Formula	Space group	System	Theory	Result
LaCo2Zn5	Immm	(010) surface, 10.8 Å film	HSE12s	vacuum work function 3.8 eV
CdHg2Zn2S5	R3m	(11-20) surface, 4.0 Å film	r²SCAN	calculated direct band gap 2.203 eV